Simulation summary

| formula | symmetry | system | functional | remark | result |
|---|---|---|---|---|---|
| the reaction CH2OH* → CH2* + OH* on Ni-terminated δ-Ni2Si(100) (axes b < a < c) | - | - | rev-vdW-DF2 | not checked against measurements | reaction energy (each species adsorbed separately) -0.71 eV |
| model SiOCH: methylated a-SiO2, 2.8 Si-CH3 nm⁻², 1.4 OH nm⁻² | - | reaction OH* + nPrCOOH → C4H7O2* + H2O (nPrCOOH = butanoic acid), 1.45 nm² slab cell, gas phase at 10 Pa | transition-state theory on ωB97M-V//r²SCAN+rVV10 | not checked against measurements; one patch of a glass that a learned potential made; the slab may have a lower form | Arrhenius activation energy of desorption of the gaseous product (250 °C) 0.25 eV; log10 of the rate constant of desorption of the gaseous product in s⁻¹ (250 °C) 12.3 |
| hydroxyl-terminated MgO(111) with 13.1 bridging OH groups per square nanometer | - | surface O atom (bonded to H, and to O of the adsorbate; donating an H bond to O; 1.4 Å above the adsorbate-free surface's top heavy atom) beside reacted atomic O (turned into HO2 (with OH from the slab, on Mg)), surface coverage 1.09 nm⁻² | r²SCAN+rVV10 | other products may be lower | bond length O-H 0.98 Å; bond length O-O (to the adsorbate) 1.45 Å; hydrogen-bond length from H to its acceptor (donated to O) 2.09 Å |
| amorphous In-Ga-Zn-O (In:Ga:Zn = 4:2:3) | - | O atom (neighbours Zn at 1.89 Å (which has 4 O), Zn at 1.96 Å (4 O), In at 2.19 Å (6 O), In at 2.39 Å (6 O); 2.31 Å from the defect) with the most spin in its sphere at interstitial H (charge 0; as H on metal; nearest metals Zn at 1.8 Å, In at 2.0 Å, Zn at 3.1 Å, In at 3.1 Å and Zn at 3.1 Å) | HSE06 on r²SCAN geometries | a learned potential made the glass; the structure isn't a minimum in HSE06; this form is never the stable one in HSE06 | isotropic ¹⁷O hyperfine coupling -27.0 MHz; principal ¹⁷O hyperfine value (smallest in size) 17.0 MHz; principal ¹⁷O hyperfine value (middle in size) 17.0 MHz; principal ¹⁷O hyperfine value (largest in size) -117 MHz |
| CHCHCH on Al/Rh-terminated RhAl(110) | - | - | r²SCAN+rVV10//rev-vdW-DF2 | the same calculation in rev-vdW-DF2 missed its lab check | formation energy (against CH4(g) and H2(g)) 4.05 eV |
| isolated Al adatom at an Mn-alloyed A-type step edge on Al(111) (Mn in alternate edge sites) | - | - | transition-state theory on PBEsol | the same calculation in r2SCAN+rVV10 missed its lab check on barriers; the added element's arrangement is assumed; only a scale, as the barrier is under 3 kT | rate per path of descending the step by exchange (25 °C) 2.6e+12 s⁻¹; rate per path of descending the step by exchange (100 °C) 2.6e+12 s⁻¹; rate per path of descending the step by exchange (250 °C) 2.6e+12 s⁻¹; rate per path of descending the step by exchange (400 °C) 2.6e+12 s⁻¹ |
| clean Ru(0001) surface | - | bis(ethylcyclopentadienyl)ruthenium adsorbed on a full inhibitor layer of butylphosphonic acid (bound by BuPO3H2 → PC4H10O3* + ½ H2; 5.7 per nm²), less one molecule per cell,, 1.57 nm² slab cell, gas phase at 10 Pa | transition-state theory on optB88-vdW//r²SCAN+rVV10 | not checked against measurements; the reference layer relaxed to a lower form; with estimated vibrations | log10 of the equilibrium fractional coverage by the intact molecule, ignoring reactions (250 °C) -6.0 |
| sapphire (aluminum(III) oxide) | - | iron atom occupying an aluminum lattice site, charge 0, spin 5/2, about C3 symmetry, nucleus: Al with 6 O at 1.85 to 1.97 Å, 3.56 Å from the atom with the most spin, mean of 3 alike | PBEsol on HSE06 geometries | - | quadrupole coupling eQVzz/h of ²⁷Al 2.09 MHz; net spin on the atom (in its Voronoi cell) 0.004 electrons |
| a single Mo adatom on Co(0001) | - | - | r²SCAN+rVV10 | this method missed its lab check on barriers; functionals disagree on its spin | hopping diffusion barrier in the easiest direction 0.231 eV |
| a-Al2O3/ZnO(11-20) | - | Al atom (bonded to 6 O at 1.82 to 2.25 Å; 2.6 Å into the amorphous Al2O3 from the interface) in a stack | r²SCAN ΔSCF on HSE06 geometries | atoms' shifts narrowly missed their lab check; one small model of the interface; the frozen core made Al's shifts 12% off in test molecules | core-level Al 2p binding-energy shift (relative to the mean line inside the amorphous Al2O3) -0.19 eV |
| the Σ11 (441)/(-2-25)[1-10] asymmetric tilt grain boundary in fcc Cu | - | - | RPBE | not checked against measurements; a lower structure may exist; the work of separation may be too high; may not be converged; may depend on the cell's size | work of separation 2.12 J/m² |
| pseudomorphic Cu overlayer on Al(111) | - | - | PBEsol | the same calculation in r2SCAN+rVV10 missed its lab check on wetting | energy per atom to add monolayer 1 from the unstrained bulk metal (negative if it wets) 0.23 eV; energy per atom to add monolayer 2 from the unstrained bulk metal 0.20 eV; energy per atom to add monolayer 3 from the unstrained bulk metal 0.21 eV; change in surface energy from the first monolayer, against the bulk metal 0.52 J/m²; binding energy per atom of the first monolayer against free atoms (positive if bound) 3.85 eV; energy per atom to bury the first monolayer under the substrate's top layer -0.35 eV |
| reaction in which OH⁻ cleaves the Sn–N bond of Sn(OH)3-NHSn(OH)3, a model fragment of an oxidised tin nitride surface, in an aqueous medium | - | 3 more waters included explicitly, 1 mol dm⁻³ etchant, proceeds by hydrolysis | PBE0-D3(BJ)/SMD//B3LYP-D4 | this method missed its lab check; the change with temperature is unreliable; the metal has fewer neighbors than in many solids, so may react far more easily than its film; the metal may hold too few waters; ωB97M-V's barriers on metals are below measured ones; forms with a further bridge, which can be much lower, were left out | log10 of the Eyring rate per bond in s⁻¹ (80 °C, 1 mol/L of etchant) 5.4 |
| an isolated pair of neutral Li and Mn atoms | - | lowest electronic state found, head-on collision, by centre-of-mass energy | scalar-relativistic MP2 | not checked against measurements; less sure, as one determinant describes the pair poorly | distance of closest approach (at 3 eV) 1.665 Å |
| an isolated pair of neutral Sb and La atoms | - | lowest electronic state found, spin-unrestricted | scalar-relativistic r²SCAN | - | net number of unpaired spins (2.4 Å apart) 0.00; net number of unpaired spins (2.6 Å apart) 0.00 |
| model 2 of the a-SiO2/a-InGaZnO4 interface with a nearby oxygen vacancy | - | 1.8 Å into the amorphous SiO2 from interface 1, total charge 0, reaction: Si-Si + H2 → Si-H + H-Si | r2SCAN | one path at one site in one model; only H's modes are counted; not checked against measurements | zero-point correction to the forward barrier (with hydrogen) 0.001 eV; zero-point correction to the forward barrier (with deuterium) 0.001 eV; zero-point correction to the reverse barrier (with hydrogen) -0.121 eV; zero-point correction to the reverse barrier (with deuterium) -0.085 eV; zero-point correction to the reaction energy (with hydrogen) 0.122 eV; zero-point correction to the reaction energy (with deuterium) 0.086 eV |
| gas-phase dissociation Ge(OEt)4⁺ → Ge(OEt)3⁺ + OEt | - | - | ωB97M-V//ωB97X-D3(BJ) | not checked against measurements; a structure keeps a stray imaginary mode | dissociation energy at 0 K 1.50 eV |
| amorphous In-Ga-Zn-O (In:Ga:Zn = 2:1:1) | - | O atom (bonded to 3 Ga and 1 Zn; to 2 Ga and 1 Zn without the defect; 3.24 Å from the defect) at interstitial H (charge -1; as a hydroxyl; nearest metals Ga at 2.4 Å, Zn at 2.6 Å, Ga at 2.6 Å, Ga at 2.6 Å and In at 2.9 Å) | HSE06 on r²SCAN geometries | such values missed their lab check; a learned potential made the glass; the structure isn't a minimum in HSE06; metals trap two of the electrons, and in HSE06 such forms are almost never as stable as charge +1; includes a lasting rearrangement of the glass | quadrupole coupling C_Q of ¹⁷O 4.79 MHz |
| Al/Ir-terminated IrAl(110) with one Ir atom 0.3 Å below the surface replaced by N | - | off-site relaxation of N | rev-vdW-DF2 | this method missed its lab check on pure metals | substitution energy (N taken from gaseous NH3 minus 3/2 H2, Ir returned to solid Ir) 2.79 eV; segregation energy (from the like site 4.4 Å deep, negative if this site is favored) -0.84 eV |
| gas-phase DEA pathway from CHF2CF2CH2F to the fragment anion CHF2⁻ and its neutral counterpart CH2FCF2 | - | parent molecule: 1,1,2,2,3-pentafluoropropane | PBE0-D3(BJ)//ωB97X-D3(BJ) | not checked against measurements | thermochemical threshold energy at 0 K 3.23 eV |
| Si-O bond breaking by HCl(aq) in SiO2 modeled as a Si(OSiH3)F2-OSiH3 cluster | - | reactants plus 3 explicit H2O, preformed etchant complex conc. 1 M, associative mechanism | DLPNO-CCSD(T)/CBS//B3LYP-D4 plus ωB97M-V/SMD solvation | this method missed its lab check; the change with temperature is unreliable | log10 of the Eyring rate per bond in s⁻¹ (80 °C, 1 mol/L of preassociated etchant) -3.9 |
| La-doped zinc-blende GaN (4.17% of cations replaced) | - | fully relaxed Ga46La2N48 supercell, one special quasi-random structure | LDA | not checked against measurements | energy relative to the wurtzite phase 16.8 meV per formula unit |
| monocation [Hg(C5H7O2)(H2O)]⁺ in water solution | - | linear, singlet, ligand bound by 1 C; ligand, in any protonation state: acetylacetonate | ωB97M-V/SMD//B3LYP-D4 with no outer waters | - | intrinsic atomic orbital charge on Hg 1.25 e; intrinsic atomic orbital charge on the acetylacetonate ligand -0.41 e; intrinsic atomic orbital charge on the water ligand 0.16 e; intrinsic atomic orbital charge on the most positive H 0.459 e |
| W2C (tungsten hemicarbide) | P-31m | solute Ru atoms, rich limits from the elemental reference phases or the onset of spontaneous vacancy formation, neglecting secondary compound phases | r2SCAN | this method missed its lab check | equilibrium activation energy of diffusion by W vacancies, from its most stable site (W-rich) 4.02 eV; equilibrium activation energy of diffusion by W vacancies, from its most stable site (C-rich) 3.98 eV |
| diamond cubic Si | Fd-3m | C on Si's site next to interstitial H, charge 0, spin 1/2, about C3v symmetry, nucleus: C with 1 H at 1.12 Å and 3 Si at 1.97 Å, part of the defect, 3.26 Å from the atom with the most spin | DD-PBE0 on HSE06 geometries | - | isotropic ¹³C hyperfine coupling a 81.8 MHz; axial ¹³C hyperfine coupling b (A∥ = a + 2b) 5.90 MHz; net spin on the atom (in its Voronoi cell) 0.057 electrons |
| the reaction Mo((CH3)3CNH)(NH)* + H* → Mo(NH)* + (CH3)3CNH2* on Mo/N-terminated β-Mo2N(001) | - | - | harmonic transition-state theory on rev-vdW-DF2 | this method missed its lab check on barriers; the program warned about an electronic state; only an estimate, as no saddle converged | log10 of the backward rate constant in s⁻¹ (300 °C, per site at unit coverages) 4.9 |
| the gas-phase reaction GaMe2(OSiMe3) → GaMe2 + OSiMe3 | - | - | CCSD(T)//PBE0-D3(BJ) | not checked against measurements | bond dissociation enthalpy at 298 K 486.1 kJ/mol |
| MoO2I* → MoOI* + O* on the Si-terminated Mo3Si(110) surface | - | - | rev-vdW-DF2 | - | Mo-O distance in the transition state (breaking bond) 2.49 Å; magnitude of the transition state's imaginary frequency (rigid slab) 163 cm-1; net Bader charge on the adsorbate in the transition state -2.39 e; zero-point correction to the forward barrier -0.03 eV |
| LaF3(0001) | - | reaction La* + F* + H(Me2amd)(g) → La(Me2amd)* + HF(g) (Me2amd = N,N'-dimethylacetamidinate) at a top La atom (originally bonded to 9 F), 1.33 nm² cell | HSE06-D3(BJ)//r²SCAN+rVV10 | not checked against measurements | reaction energy of the ligand's uptake 0.72 eV |
| SiI3* → SiI2* + I* on the Si-terminated TaSi2(10-12) surface | - | - | rev-vdW-DF2 | this method missed its lab check | activation barrier from the adsorbed reactant 0.07 eV |
| aqueous-phase rupture of the Nb–N linkage in NbO(OH)2-NHNbO(OH)2, a molecular model of surface-oxidised niobium nitride, by water alone | - | 3 extra explicit H2O, pure water, hydrolysis reaction | LC-ωPBE-D3(BJ)/SMD//B3LYP-D4 | this method missed its lab check; includes the metal's uptake of water; the metal may hold too few waters; forms with a further bridge, which can be much lower, were left out | Gibbs energy of the reactant complex relative to the separated reactants (25 °C) -64.4 kJ/mol; Gibbs energy of the transition state relative to the separated reactants (Nb-N breaks, 25 °C) -31.4 kJ/mol; Gibbs energy of the product complex relative to the separated reactants (25 °C) -111.8 kJ/mol |
| clean GaAs(001)-β2(2×4) | - | reaction GaCl3(g) → GaCl2* + Cl* (dissociative adsorption; GaCl2 goes to the Ga atom and Cl to the As atom) at a threefold atom at the trench's edge and the dimer atom that it bears (bare Ga and bare As), 2.55 nm² simulation cell | HSE06-D3(BJ)//r²SCAN+rVV10 | not checked against measurements; one fragment hasn't reached its own site; other bonds change too | reaction energy (from the separated reactants to the product) -0.08 eV |